First-principles data

At the B2GP-PLYP-D3(BJ)//ωB97X-D3(BJ) level, gaseous TaEtCl3⁻ (triplet, anion of: trichloro(ethyl)tantalum) (remark: the singlet is spin-contaminated, so the true gap may differ much; a ground state's spin is unsure) shows an electronic energy of the singlet relative to the triplet of 0.10 eV.

At the PBE0-D3(BJ)//ωB97X-D3(BJ) level, gaseous Si(NH2)⁻ (triplet, anion of: amidosilicon) (remark: the singlet is spin-contaminated, so the true gap may differ much; a ground state's spin is unsure; the ion is at best metastable) shows an electronic energy of the singlet relative to the triplet of 0.10 eV.

At the ωB97M-V//ωB97X-D3(BJ) level, gaseous As(vinyl) (name: vinylarsenic) (remark: the singlet is spin-contaminated, so the true gap is probably about twice this) shows an electronic energy of the singlet relative to the triplet of 0.30 eV.

At the ωB97M-V//ωB97X-D3(BJ) level, gaseous NiCl(NH2) (name: amidochloronickel) (remark: the singlet is spin-contaminated, so the true gap is probably about twice this) shows an electronic energy of the singlet relative to the triplet of 0.51 eV.

According to PBE0-D3(BJ)//ωB97X-D3(BJ), gaseous CoCl(CO)3 (name: tricarbonylchlorocobalt) (remark: a ground state's spin is unsure) has an electronic energy of the singlet relative to the triplet of 0.47 eV.

At the B2GP-PLYP-D3(BJ)//ωB97X-D3(BJ) level, gaseous ZrCpBr (name: bromo(cyclopentadienyl)zirconium) (remark: the singlet is spin-contaminated, so the true gap is probably about twice this) shows an electronic energy of the singlet relative to the triplet of 0.14 eV.

According to B2GP-PLYP-D3(BJ)//ωB97X-D3(BJ), gaseous ZrCpH2⁻ (triplet, anion of: (cyclopentadienyl)dihydridozirconium) (remark: the singlet is spin-contaminated, so the true gap may differ much) has an electronic energy of the singlet relative to the triplet of 0.13 eV.

At the PBE0-D3(BJ)//ωB97X-D3(BJ) level, gaseous Zr(SH)⁺ (triplet, cation of: (sulfanyl)zirconium) (remark: the singlet is spin-contaminated, so the true gap is probably about twice this) shows an electronic energy of the singlet relative to the triplet of 0.23 eV.

According to B2GP-PLYP-D3(BJ)//ωB97X-D3(BJ), gaseous Ti(NMe2)⁻ (triplet, anion of: (dimethylamido)titanium) (remark: the singlet is spin-contaminated, so the true gap is probably about twice this) has an electronic energy of the singlet relative to the triplet of 0.47 eV.

At the PBE0-D3(BJ)//ωB97X-D3(BJ) level, gaseous NbF2⁺ (triplet, cation of: niobium difluoride) (remark: the singlet is spin-contaminated, so the true gap is probably about twice this) shows an electronic energy of the singlet relative to the triplet of 0.28 eV.

At the B2GP-PLYP-D3(BJ)//ωB97X-D3(BJ) level, gaseous ReO2H (name: hydridodioxorhenium) (remark: the singlet is spin-contaminated, so the true gap may differ much; a ground state's spin is unsure) shows an electronic energy of the singlet relative to the triplet of 0.11 eV.

According to r2SCAN-D4//ωB97X-D3(BJ), gaseous Nb(NEt2)2⁺ (triplet, rearranged, cation of: bis(diethylamido)niobium) (remark: the singlet is spin-contaminated, so the true gap is probably about twice this) has an electronic energy of the singlet relative to the triplet of 0.16 eV.

According to PBE0-D3(BJ)//ωB97X-D3(BJ), gaseous SiEt⁻ (triplet, anion of: ethylsilicon) (remark: the singlet is spin-contaminated, so the true gap is probably about twice this) has an electronic energy of the singlet relative to the triplet of 0.21 eV.

According to ωB97M-V//ωB97X-D3(BJ), gaseous Nb(NH2)2⁺ (triplet, cation of: diamidoniobium) (remark: the singlet is spin-contaminated, so the true gap is probably about twice this) has an electronic energy of the singlet relative to the triplet of 0.25 eV.

At the B2GP-PLYP-D3(BJ)//ωB97X-D3(BJ) level, gaseous MoCl4 (name: molybdenum tetrachloride) (remark: the singlet is spin-contaminated, so the true gap is probably about twice this) shows an electronic energy of the singlet relative to the triplet of 0.36 eV.

At the PBE0-D3(BJ)//ωB97X-D3(BJ) level, gaseous RuCl2Br⁺ (triplet, cation of: bromodichlororuthenium) (remark: the singlet is spin-contaminated, so the true gap is probably about twice this; a ground state's spin is unsure) shows an electronic energy of the singlet relative to the triplet of 0.36 eV.

According to ωB97M-V//ωB97X-D3(BJ), gaseous MoCpF2⁻ (triplet, anion of: (cyclopentadienyl)difluoromolybdenum) has an electronic energy of the singlet relative to the triplet of 0.22 eV and an electronic energy of the quintet relative to the triplet of 0.49 eV.

At the ωB97M-V//ωB97X-D3(BJ) level, gaseous IrMeCl⁺ (triplet, cation of: chloro(methyl)iridium) (remark: the singlet is spin-contaminated, so the true gap is probably about twice this) shows an electronic energy of the singlet relative to the triplet of 0.28 eV.

According to B2GP-PLYP-D3(BJ)//ωB97X-D3(BJ), gaseous Ru(PMe3) (name: (trimethylphosphine)ruthenium) (remark: the singlet is spin-contaminated, so the true gap is probably about twice this; spin-contaminated) has an electronic energy of the singlet relative to the triplet of 0.15 eV.

According to r2SCAN-D4//ωB97X-D3(BJ), gaseous WMe4 (name: tetramethyltungsten) (remark: the singlet is spin-contaminated, so the true gap is probably about twice this) has an electronic energy of the singlet relative to the triplet of 0.45 eV.

According to B2GP-PLYP-D3(BJ)//ωB97X-D3(BJ), gaseous WSCl3⁻ (triplet, anion of: trichlorosulfidotungsten) (remark: the singlet is spin-contaminated, so the true gap is probably about twice this) has an electronic energy of the singlet relative to the triplet of 0.26 eV.

According to r2SCAN-D4//ωB97X-D3(BJ), gaseous Ta(NMe2) (name: (dimethylamido)tantalum) (remark: the singlet is spin-contaminated, so the true gap is probably about twice this) has an electronic energy of the singlet relative to the triplet of 0.37 eV.

At the r2SCAN-D4//ωB97X-D3(BJ) level, gaseous RuH(PF3)⁺ (triplet, cation of: hydrido(trifluorophosphine)ruthenium) (remark: the singlet is spin-contaminated, so the true gap is probably about twice this) shows an electronic energy of the singlet relative to the triplet of 0.26 eV.

According to B2GP-PLYP-D3(BJ)//ωB97X-D3(BJ), gaseous RhO3⁻ (triplet, anion of: rhodium trioxide) (remark: the singlet is spin-contaminated, so the true gap is probably about twice this) has an electronic energy of the singlet relative to the triplet of 0.61 eV.

According to B2GP-PLYP-D3(BJ)//ωB97X-D3(BJ), gaseous W(OMe)2 (name: dimethoxotungsten) (remark: the singlet is spin-contaminated, so the true gap is probably about twice this; a ground state's spin is unsure) has an electronic energy of the singlet relative to the triplet of 0.28 eV.

According to PBE0-D3(BJ)//ωB97X-D3(BJ), gaseous Ni(OAc)⁺ (triplet, cation of: (acetato)nickel) (remark: the singlet is spin-contaminated, so the true gap may differ much) has an electronic energy of the singlet relative to the triplet of 0.26 eV.

At the B2GP-PLYP-D3(BJ)//ωB97X-D3(BJ) level, gaseous MoOCl(OMe) (name: chloro(methoxo)oxomolybdenum) (remark: the singlet is spin-contaminated, so the true gap may differ much) shows an electronic energy of the singlet relative to the triplet of 0.21 eV.

According to r2SCAN-D4//ωB97X-D3(BJ), gaseous MoCp(allyl) (name: (allyl)(cyclopentadienyl)molybdenum) (remark: a ground state's spin is unsure) has an electronic energy of the singlet relative to the triplet of 0.02 eV.

At the r2SCAN-D4//ωB97X-D3(BJ) level, gaseous ZrFCl (name: chlorofluorozirconium) (remark: the singlet is spin-contaminated, so the true gap is probably about twice this) shows an electronic energy of the singlet relative to the triplet of 0.16 eV.

According to r2SCAN-D4//ωB97X-D3(BJ), gaseous Ti(O)H⁻ (triplet, anion of: hydridooxotitanium) (remark: the singlet is spin-contaminated, so the true gap is probably about twice this) has an electronic energy of the singlet relative to the triplet of 0.12 eV.

At the PBE0-D3(BJ)//ωB97X-D3(BJ) level, gaseous BiI2⁻ (triplet, anion of: bismuth diiodide) shows an electronic energy of the singlet relative to the triplet of 0.26 eV.

According to ωB97M-V//ωB97X-D3(BJ), gaseous RuMeCl2⁺ (triplet, cation of: dichloro(methyl)ruthenium) (remark: the singlet is spin-contaminated, so the true gap is probably about twice this; a ground state's spin is unsure) has an electronic energy of the singlet relative to the triplet of 0.31 eV.